Calculated properties

Formula  Symmetry  Case  Functional  Remark  ⁸⁹Y isotropic hyperfine coupling constant [MHz]  ⁸⁹Y dipolar hyperfine coupling constant T (A∥ = A_iso + 2T) [MHz]
cubic O3Y2  No. 206  N_O-Ge_Y pair, charge -1, spin 1/2, on the Y site with 6 O at a mean 2.28 Å, about C1 symmetry, nucleus: Y with 5 O at 2.24 to 2.35 Å and 1 N at 2.30 Å, 3.64 Å from the atom with the most spin  PBEsol on HSE06 geometries  this charge is never the stable one; the isotropic part lacks core polarization  -16.4  -1.09
hexagonal La2O3  P-3m1  Y on La's site next to interstitial H, charge 0, spin 1/2, about Cs symmetry, nucleus: Y with 7 O at 2.24 to 2.74 Å, part of the defect, 4.8 Å from the atom with the most spin  DD-PBE0 on HSE06 geometries  this charge is never the stable one; the isotropic part lacks core polarization  -3.41  -0.42